CuAu-type NiPt, $\mathrm{Co_{Ni}}$, 1 in 16
functional: HSE06
remark: doubtful: the run may have ended in a false, metastable or unconverged electronic or spin state
density of states within about 0.4 eV of the Fermi level: 0.310 states/eV per atom
spin polarisation near the Fermi level: -32.54 %
net spin moment of the cell: 26.56 μB
largest spin moment on one atom: 2.461 μB

Cu$_7$Zn (#225)
functional: PBEsol
density of states within about 0.4 eV of the Fermi level: 0.291 states/eV per atom

Mn2ZnGa (P4/mmm), Al substituting for Ga, 1 in 8
functional: BEEF-vdW
density of states within about 0.4 eV of the Fermi level: 0.606 states/eV per atom
spin polarisation near the Fermi level: -38.80 %
net spin moment of the cell: 44.28 μB
largest spin moment on one atom: 2.841 μB

AlGa$_5$Sc$_2$ (#55), $\mathrm{Ga_{Al}}^{0}$, 32-atom cell
functional: r2SCAN
density of states within about 0.4 eV of the Fermi level: 0.348 states/eV per atom

Fe5Ni6Si (C2/m), neutral Ni vacancy (next to 7 Fe, 4 Ni and 1 Si), 24-atom cell
functional: PBEsol
density of states within about 0.4 eV of the Fermi level: 0.880 states/eV per atom
spin polarisation near the Fermi level: -32.34 %
net spin moment of the cell: 29.9 μB
largest spin moment on one atom: 2.520 μB

AgAl$_4$CoNi$_2$ (#123), $\mathrm{v_{Co}}^{0}$, 32-atom cell
functional: HSE06
density of states within about 0.4 eV of the Fermi level: 0.211 states/eV per atom
spin polarisation near the Fermi level: -8.18 %
largest spin moment on one atom: 1.490 μB

Sr3Ti2RuO9 (P-3m1), Ba substituting for Sr (site 2 of 2), 1 in 6
functional: optB88-vdW
density of states within about 0.4 eV of the Fermi level: 0.227 states/eV per atom
spin polarisation near the Fermi level: -36.89 %
net spin moment of the cell: 3.999 μB
largest spin moment on one atom: 1.298 μB

Mo3ReS6Te2 (Pmm2)
functional: HSE06+D3(BJ)
density of states within about 0.4 eV of the Fermi level: 0.178 states/eV per atom

Hf4Zr3C7 (Cm), B substituting for C (site 4 of 7), 1 in 21
functional: r2SCAN+D3(BJ)
density of states within about 0.4 eV of the Fermi level: 0.153 states/eV per atom

HfTi5Rh8In2 (P2/m)
functional: r2SCAN
density of states within about 0.4 eV of the Fermi level: 0.804 states/eV per atom

B$_2$CV$_5$ (#140)
functional: r2SCAN
density of states within about 0.4 eV of the Fermi level: 0.454 states/eV per atom

Cu$_4$NbTi$_4$W$_3$ (#107)
functional: r2SCAN
density of states within about 0.4 eV of the Fermi level: 0.632 states/eV per atom
shear modulus (Hill average): 68.19 GPa
Young's modulus (Hill average): 181.8 GPa
energy of mixing from TiWCu and TiNbCu in the P4/nmm structure: 3.501 meV/atom
Poisson's ratio (Hill average): 0.333
longitudinal speed of sound in a polycrystal: 5.166 km/s

MgLa4Zn (P4/mmm), neutral Mg vacancy, 24-atom cell
functional: PBEsol
density of states within about 0.4 eV of the Fermi level: 1.309 states/eV per atom

InIrO$_8$Sc$_2$ (#65), $\mathrm{Li_{i}}^{0}$, 24-atom cell
functional: LDA
density of states within about 0.4 eV of the Fermi level: 0.437 states/eV per atom

Pd$_3$Zr (#221)
functional: AM05
remark: doubtful: the average over energy may be far from the value at the Fermi level itself, and can even change the other way
density of states within about 0.4 eV of the Fermi level: 0.715 states/eV per atom

Al$_5$CoY (#123), $\mathrm{Cd_{Al}}$ (12-fold site), 1 in 20
functional: HSE06
remark: doubtful: the k-mesh, or the interpolation on it, may be too coarse
density of states within about 0.4 eV of the Fermi level: 0.222 states/eV per atom

Mo4P3As5 (Cm), Se substituting for As (site 3 of 5), 1 in 15
functional: v2-sregTM
density of states within about 0.4 eV of the Fermi level: 0.377 states/eV per atom

Ba$_3$Ir$_3$NiRu$_2$Sb$_6$ (#22)
functional: BEEF-vdW
density of states within about 0.4 eV of the Fermi level: 0.621 states/eV per atom

In3BiS2SeTe3 (Imm2)
functional: PBEsol
density of states within about 0.4 eV of the Fermi level: 0.425 states/eV per atom

Ge$_2$Ni$_3$Si$_2$Zr (#6)
functional: LDA
density of states within about 0.4 eV of the Fermi level: 0.431 states/eV per atom

Hf4IrAu (P4/mmm)
functional: optB88-vdW
density of states within about 0.4 eV of the Fermi level: 0.585 states/eV per atom

Co$_7$Hf$_4$Si$_6$ (#229)
functional: v2-sregTM
density of states within about 0.4 eV of the Fermi level: 0.509 states/eV per atom

Al$_5$MoNbTi (#123), $\mathrm{v_{Al}}^{0}$ (next to 6 Al, 2 Mo, 2 Nb and 2 Ti), 32-atom cell
functional: HSE06
density of states within about 0.4 eV of the Fermi level: 0.376 states/eV per atom

S$_3$Zr$_2$ (#12), $\mathrm{v_{Zr}}^{0}$ (site 3 of 3), 30-atom cell
functional: r2SCAN+D3(BJ)-ATM
density of states within about 0.4 eV of the Fermi level: 0.332 states/eV per atom